HSEsol predicts that Cd on Al's site in α-Al2O3 (R-3c) (in its lowest form at each charge) (remark: not checked against measurements) has a relaxation volume (charge -1, Fermi level at the valence band top) of 11.8 Å³, a relaxation volume (charge -1, Fermi level at the conduction band bottom) of 3.8 Å³, a slope of the formation energy with tensile biaxial strain in the (001) plane (charge -1, Fermi level at the valence band top) of -445 meV/% and a slope of the formation energy with tensile strain under uniaxial stress along [100] (charge -1, Fermi level at the valence band top) of -157 meV/%.
r2SCAN ΔSCF gives a Zr-on-Y substitution in cubic Y2O3 (charge +1, on the Y site with 6 O at 2.25 to 2.33 Å, atom: Y with 6 O at 2.25 to 2.37 Å, 3.5 Å from the defect) (remark: such values missed their lab check, which had only other elements) a core-level Y 3d binding-energy shift (relative to the same site in the perfect crystal) of 0.36 eV, a core-level Y 3d binding-energy shift (relative to the mean over Y's sites in the perfect crystal) of 0.44 eV, an initial-state part of the Y 3d shift (relative to the same site in the perfect crystal) of 0.36 eV and a final-state (screening) part of the Y 3d shift (relative to the same site in the perfect crystal) of 0.00 eV.